Computed values

- ordered Ga$_{0.5}$Al$_{0.5}$P$_{0.625}$As$_{0.375}$ (Pmm2, No. 25): r2SCAN lattice parameter a 3.918 angstrom, unit cell dimension b 7.837 angstrom, lattice constant c 11.07 angstrom, density 3.744 g/cm3, ⟨d$_{NN}$⟩ 2.384 angstrom
- Sc$_4$Co$_2$NiZn (R$\bar{3}$m, No. 166), +3% uniaxial deformation along [1$\bar{1}$00]: r2SCAN lattice parameter a 4.565 angstrom, lattice constant c 21.81 angstrom, density 5.447 g/cm3, ⟨d$_{NN}$⟩ 2.677 angstrom, shortest Ni nearest-neighbour distance 2.662 angstrom, longest Ni bond length in the first coordination shell 2.794 angstrom
- Bi$_2$FeAlO$_6$ (P4/mmm, No. 123): r2SCAN lattice parameter a 5.413 angstrom, lattice constant c 3.839 angstrom, density 8.810 g/cm3, ⟨d$_{NN}$⟩ 2.045 angstrom
- Ba$_2$CuO$_3$ (Immm, No. 71), biaxial ε$_∥$ = -2.4%, (001) plane: r2SCAN lattice parameter a 3.706 angstrom, unit cell dimension b 4.018 angstrom, lattice constant c 13.33 angstrom, density 6.464 g/cm3, ⟨d$_{NN}$⟩ 2.201 angstrom, shortest Cu nearest-neighbour distance 1.944 angstrom
- TiPd2Ag4 (C2/m), -1% uniaxial strain along [010]: r2SCAN lattice parameter a 9.602 angstrom, unit cell dimension b 3.689 angstrom, lattice constant c 6.501 angstrom, density 10.05 g/cm3, ⟨d$_{NN}$⟩ 2.711 angstrom, shortest Pd nearest-neighbour distance 2.642 angstrom
- CsPdO$_6$I (P312, No. 149): r2SCAN lattice parameter a 5.161 angstrom, lattice constant c 6.851 angstrom, density 4.857 g/cm3, ⟨d$_{NN}$⟩ 2.036 angstrom
- Hf$_6$C (P$\bar{3}$1m, No. 162): r2SCAN lattice parameter a 5.596 angstrom, lattice constant c 5.202 angstrom, density 12.74 g/cm3, ⟨d$_{NN}$⟩ 2.258 angstrom
- Mg$_2$Sc$_2$O$_5$ (P6$_3$/mmc, No. 194), -1.5% uniaxial deformation along [1$\bar{1}$00]: HSE06 lattice parameter a 3.324 angstrom, lattice constant c 22.62 angstrom, density 3.313 g/cm3, ⟨d$_{NN}$⟩ 1.990 angstrom, shortest Sc nearest-neighbour distance 1.930 angstrom, longest Sc bond length in the first coordination shell 2.190 angstrom
- CoPd$_5$ (P$\bar{6}$m2, No. 187), biaxial ε$_∥$ = +1.6%, (0001) plane: PBEsol lattice parameter a 2.756 angstrom, lattice constant c 13.02 angstrom, density 11.46 g/cm3, ⟨d$_{NN}$⟩ 2.652 angstrom, shortest Co nearest-neighbour distance 2.548 angstrom, longest Co bond length in the first coordination shell 2.756 angstrom
- Na$_3$VTe$_4$ (R3m, No. 160), at 4.5 GPa: PBEsol lattice parameter a 10.45 angstrom, lattice constant c 6.397 angstrom, density 5.195 g/cm3, ⟨d$_{NN}$⟩ 2.699 angstrom, shortest V nearest-neighbour distance 2.496 angstrom, longest V bond length in the first coordination shell 2.496 angstrom
- Co3BSbO7 (Cm): PBE+U lattice parameter a 9.343 angstrom, unit cell dimension b 13.91 angstrom, lattice constant c 5.040 angstrom, β angle of the conventional unit cell 117.3 °
- ordered Ta$_{0.5}$Nb$_{0.5}$VO$_3$ (R3, No. 146), treated as non-magnetic: r2SCAN lattice parameter a 4.969 angstrom, lattice constant c 14.86 angstrom, density 7.395 g/cm3, ⟨d$_{NN}$⟩ 2.017 angstrom
- Lu$_3$ScSb$_4$ (Pm$\bar{3}$m, No. 221): r2SCAN lattice parameter a 6.032 angstrom, density 7.997 g/cm3, ⟨d$_{NN}$⟩ 3.016 angstrom, shortest Sc nearest-neighbour distance 3.016 angstrom, longest Sc bond length in the first coordination shell 3.016 angstrom
- ordered Y$_2$Se$_{0.5}$Te$_{2.5}$ (C2/m, No. 12), biaxial ε$_∥$ = -2.4%, (010) plane: r2SCAN lattice parameter a 18.37 angstrom, unit cell dimension b 4.362 angstrom, lattice constant c 8.472 angstrom, density 5.407 g/cm3, ⟨d$_{NN}$⟩ 2.974 angstrom, shortest Se nearest-neighbour distance 3.013 angstrom
- Ca$_2$LaInSi (I4mm, No. 107): r2SCAN lattice parameter a 4.671 angstrom, lattice constant c 13.61 angstrom, density 4.048 g/cm3, ⟨d$_{NN}$⟩ 2.959 angstrom, shortest In nearest-neighbour distance 2.609 angstrom, longest In bond length in the first coordination shell 2.609 angstrom
- NbSi3C4 (Amm2), at 6 GPa: r2SCAN lattice parameter a 3.111 angstrom, unit cell dimension b 6.356 angstrom, lattice constant c 8.960 angstrom, density 4.222 g/cm3, ⟨d$_{NN}$⟩ 1.902 angstrom, average distance from the Nb site to its 4 nearest neighbors 2.039 angstrom
- ScMoN$_2$ (R$\bar{3}$m, No. 166): r2SCAN lattice parameter a 3.076 angstrom, lattice constant c 15.40 angstrom, density 6.666 g/cm3, ⟨d$_{NN}$⟩ 2.189 angstrom
- orthorhombic Ag$_3$Sn, biaxial ε$_∥$ = -2%, (100) plane: r2SCAN lattice parameter a 4.936 angstrom, unit cell dimension b 5.923 angstrom, lattice constant c 5.068 angstrom, density 9.914 g/cm3, ⟨d$_{NN}$⟩ 2.901 angstrom, shortest Sn nearest-neighbour distance 2.911 angstrom [measured: Ag3Sn (Pmmn): a = 2.99, c = 4.81 Å (on the paper's own axes); unstrained Ag3Sn (Cu3Ti type (oP8), Pmmn): density = 9.93 g/cm³]
- Pt$_3$Ir$_2$Co$_5$ (P3m1, No. 156): r2SCAN lattice parameter a 2.676 angstrom, lattice constant c 21.30 angstrom, density 15.89 g/cm3, ⟨d$_{NN}$⟩ 2.538 angstrom, shortest Ir nearest-neighbour distance 2.601 angstrom, longest Ir bond length in the first coordination shell 2.832 angstrom
- Ta2WSiC4 (P3m1), +1.5% biaxial strain in the (0001) plane: r2SCAN lattice parameter a 3.303 angstrom, lattice constant c 11.09 angstrom, density 9.856 g/cm3, ⟨d$_{NN}$⟩ 1.987 angstrom, shortest Si nearest-neighbour distance 1.910 angstrom, longest Si bond length in the first coordination shell 1.987 angstrom
- C$_9$H$_5$N (P$\bar{1}$, No. 2): r2SCAN+D3(BJ) lattice parameter a 3.761 angstrom, unit cell dimension b 8.776 angstrom, lattice constant c 10.18 angstrom, density 1.300 g/cm3, ⟨d$_{NN}$⟩ 1.147 angstrom, shortest C nearest-neighbour distance 1.081 angstrom
- Ta$_2$Nb$_2$SiC$_2$ (R3m, No. 160): r2SCAN lattice parameter a 3.116 angstrom, lattice constant c 35.06 angstrom, density 10.14 g/cm3, ⟨d$_{NN}$⟩ 2.264 angstrom, shortest C nearest-neighbour distance 2.171 angstrom, longest C bond length in the first coordination shell 2.194 angstrom
- BaMoO$_4$ (I4$_1$/amd, No. 141): HSE06 lattice parameter a 8.021 angstrom, lattice constant c 7.136 angstrom, density 4.301 g/cm3, ⟨d$_{NN}$⟩ 1.918 angstrom [measured: BaMoO4 (I41/a): density = 4.975 g/cm³ (298 K)]
- Ta$_3$Mo$_5$ (Imm2, No. 44), biaxial ε$_∥$ = +1%, (100) plane: r2SCAN lattice parameter a 3.183 angstrom, unit cell dimension b 4.568 angstrom, lattice constant c 18.34 angstrom, density 12.73 g/cm3, ⟨d$_{NN}$⟩ 2.749 angstrom, shortest Ta nearest-neighbour distance 2.734 angstrom